DFT results

Task: estimate the TASK result for titanium on the gallium site near the interface of a-HfO$_{2}$ on a-InGa$_{3}$Zn$_{2}$O$_{8}$ (a-InGa$_{3}$Zn$_{2}$O$_{8}$ side, 0.5 Å from interface 2, site with 4 O nearest neighbors) (remark: one site in one model; one charge is only metastable; the glass itself may hold the carrier; includes a wider rearrangement of the stack; not converged with the cell's size).
Answer: transition level above valence band of amorphous InGa3Zn2O8 (+1/0) 3.25 eV

Task: estimate the HSE result for defect complex of N_O and H near the interface of amorphous Al$_{2}$O$_{3}$ on amorphous InGa$_{3}$Zn$_{2}$O$_{8}$ (d$_{int}$ = 2.5 Å (in a-InGa$_{3}$Zn$_{2}$O$_{8}$, from interface #1)) (remark: one site in one model; a metastable level; the glass itself may hold the carrier; the passivant doesn't stay bonded at the defect; includes a wider rearrangement of the stack; this method missed its lab check).
Answer: transition level above valence band of amorphous InGa3Zn2O8 (+1/0) 0.88 eV